Simulation summary

Within r2SCAN, Ti5Fe8Ge3 (space group Pm-3m) is found to have a theoretical density of 7.79 g/cm^3, an energy relative to the most stable decomposition products of 123 meV atom⁻¹ and an atomisation energy per atom of 4.78 eV per atom.

Within r2SCAN+U, CuFeSc2O5 (space group Pna21) is found to have a theoretical density of 4.65 g/cm^3 and an energy relative to the most stable decomposition products of 105 meV atom⁻¹.

Experimentally, TiOF2 (cubic, Pm-3m) has a density of 3.09 g/cm³ (X-ray diffraction). Within r2SCAN+rVV10, TiOF2 (space group Imma) is found to have a theoretical density of 3.99 g/cm^3 and an atomisation energy per atom of 5.86 eV per atom.

HfMoO4 (space group P21/c) was studied in r2SCAN+U, where its theoretical density equals 7.74 g/cm^3 and its energy relative to the most stable decomposition products equals 53 meV atom⁻¹.

Within r2SCAN+rVV10, In2SnO2 (space group Cmcm) is found to have a theoretical density of 6.77 g/cm^3, an energy relative to the most stable decomposition products of 151 meV atom⁻¹, an atomisation energy per atom of 4.01 eV per atom and a total density of states (TDOS) at EF of 0.11 per eV per atom.

La2PdAg2Bi4 (space group P4/mmm) was studied in r2SCAN+rVV10, where its theoretical density equals 9.70 g/cm^3, its energy relative to the most stable decomposition products equals 231 meV atom⁻¹, its atomisation energy per atom equals 3.72 eV per atom and its total density of states (TDOS) at EF equals 0.55 per eV per atom.

LaNiSn (space group Pnma) was studied in r2SCAN, where its theoretical density equals 7.81 g/cm^3, its atomisation energy per atom equals 4.60 eV per atom and its total density of states (TDOS) at EF equals 0.684 per eV per atom.

Experimentally, SrO2 (I4/mmm) has a density of 4.78 g/cm³. SrO2 (space group I4/mmm) was studied in r2SCAN+U, where its theoretical density equals 4.76 g/cm^3.

La5V14Al12 (space group P-4m2) was studied in r2SCAN, where its theoretical density equals 4.94 g/cm^3, its atomisation energy per atom equals 4.31 eV per atom and its total density of states (TDOS) at EF equals 0.736 per eV per atom.

BiGeS4 (space group P-1) was studied in r2SCAN+rVV10, where its theoretical density equals 4.52 g/cm^3, its energy relative to the most stable decomposition products equals 42 meV atom⁻¹ and its atomisation energy per atom equals 3.50 eV per atom.

Cu2GeTeSe2 (space group Imm2) was studied in r2SCAN, where its theoretical density equals 5.76 g/cm^3, its energy relative to the most stable decomposition products equals 11 meV atom⁻¹ and its total density of states (TDOS) at EF equals 0.03 per eV per atom.

Within r2SCAN+rVV10, PdZrF8 (space group Pca21) is found to have a theoretical density of 4.50 g/cm^3, an energy relative to the most stable decomposition products of 39 meV atom⁻¹ and an atomisation energy per atom of 4.45 eV per atom.

CmPS3 (space group P21/c) was studied in r2SCAN+rVV10, where its theoretical density equals 5.08 g/cm^3, its energy relative to the most stable decomposition products equals 78 meV atom⁻¹ and its atomisation energy per atom equals 4.62 eV per atom.

Within r2SCAN, BaCuGaP2 (space group Pnma) is found to have a theoretical density of 5.41 g/cm^3, an energy relative to the most stable decomposition products of 11 meV atom⁻¹, an atomisation energy per atom of 3.85 eV per atom and a total density of states (TDOS) at EF of 0.11 per eV per atom.

Na4AlNH4 (space group P3m1) was studied in r2SCAN+rVV10, where its theoretical density equals 1.81 g/cm^3, its energy relative to the most stable decomposition products equals 102 meV atom⁻¹ and its atomisation energy per atom equals 2.72 eV per atom.

When LiMnAs (LiMnP type, P4/nmm) is measured, the density is 4.02 g/cm³ (measured density). LiMnAs (space group F-43m) was studied in r2SCAN, where its theoretical density equals 4.20 g/cm^3, its energy relative to the most stable decomposition products equals 50 meV atom⁻¹ and its atomisation energy per atom equals 3.22 eV per atom.